First-principles data

formula	functional	remark	result
cyclo[C(CHCH₃)CHCHCHCHCH]_ads → cyclo[C(CHCH₂)CHCHCHCHCH]_ads + H_ads at the molybdenum (111) surface	harmonic transition-state theory on RPBE//rev-vdW-DF2	-	log10 of the forward rate constant in s⁻¹ at 200 °C 10.3; log10 of the forward rate constant in s⁻¹ at 300 °C 10.8; log10 of the forward rate constant in s⁻¹ at 400 °C 11.2; lg(k_rev/s⁻¹) at 300 °C, site-normalised, unit coverages 7.4
surface reaction CH₃C(CH)(O)O_ads → CH₃C(O)O_ads + CH_ads over Ru(10-11)	harmonic transition-state theory on r²SCAN+rVV10//rev-vdW-DF2	the same calculation in rev-vdW-DF2 missed its lab check on barriers	log10 of the forward rate constant in s⁻¹ at 200 °C 11.2; log10 of the forward rate constant in s⁻¹ at 300 °C 11.6; log10 of the forward rate constant in s⁻¹ at 400 °C 11.8; lg(k_rev/s⁻¹) at 300 °C, site-normalised, unit coverages -3.3
surface reaction CH₂NH₂_ads → CH₂_ads + NH₂_ads over Cu(111)	harmonic transition-state theory on rev-vdW-DF2	this method missed its lab check on barriers	log10 of the forward rate constant in s⁻¹ at 200 °C -0.7; log10 of the forward rate constant in s⁻¹ at 300 °C 1.7; log10 of the forward rate constant in s⁻¹ at 400 °C 3.4; lg(k_rev/s⁻¹) at 300 °C, site-normalised, unit coverages 5.3
CCHCHC* → CHCHC* + C* on Rh(111)	harmonic transition-state theory on optB88-vdW//rev-vdW-DF2	the same calculation in rev-vdW-DF2 missed its lab check on barriers	log10 of the forward rate constant in s⁻¹ at 200 °C -3.1; log10 of the forward rate constant in s⁻¹ at 300 °C -0.3; log10 of the forward rate constant in s⁻¹ at 400 °C 1.7; lg(k_rev/s⁻¹) at 300 °C, site-normalised, unit coverages 4.1
dissociation step *CHCHCH → *C₂H₂ + *CH on the (110) facet of IrAl terminated by both Al and Ir	harmonic transition-state theory on r²SCAN+rVV10//rev-vdW-DF2	the same calculation in rev-vdW-DF2 missed its lab check on barriers; a much lower path may exist	log10 of the forward rate constant in s⁻¹ at 200 °C -0.5; log10 of the forward rate constant in s⁻¹ at 300 °C 1.8; log10 of the forward rate constant in s⁻¹ at 400 °C 3.4; lg(k_rev/s⁻¹) at 300 °C, site-normalised, unit coverages 1.2
the reaction CCHCHC(C)CC* → CCHCHC(C)C* + C* on Ir(211)	harmonic transition-state theory on RPBE//rev-vdW-DF2	-	log10 of the forward rate constant in s⁻¹ at 200 °C -6.8; log10 of the forward rate constant in s⁻¹ at 300 °C -3.3; log10 of the forward rate constant in s⁻¹ at 400 °C -0.9; lg(k_rev/s⁻¹) at 300 °C, site-normalised, unit coverages -4.9
MoCl₄* + H* → MoCl₃* + HCl* on the Mo/N-terminated β-Mo₂N(001) surface	harmonic transition-state theory on optB88-vdW//rev-vdW-DF2	the same calculation in rev-vdW-DF2 missed its lab check on barriers; only an estimate, as no saddle converged	log10 of the site-normalized forward rate constant in s⁻¹ at unit coverages, 200 °C -15.4; log10 of the site-normalized forward rate constant in s⁻¹ at unit coverages, 300 °C -10.2; log10 of the site-normalized forward rate constant in s⁻¹ at unit coverages, 400 °C -6.6; lg(k_rev/s⁻¹) at 300 °C, site-normalised, unit coverages 8.1
elementary step TiCl₂(ads) + H(ads) → TiCl(ads) + HCl(ads) on C54-TiSi₂(111) with Si termination	harmonic transition-state theory on rev-vdW-DF2	this method missed its lab check on barriers	log10 of the site-normalized forward rate constant in s⁻¹ at unit coverages, 200 °C -1.6; log10 of the site-normalized forward rate constant in s⁻¹ at unit coverages, 300 °C 1.0; log10 of the site-normalized forward rate constant in s⁻¹ at unit coverages, 400 °C 2.9; lg(k_rev/s⁻¹) at 300 °C, site-normalised, unit coverages 10.4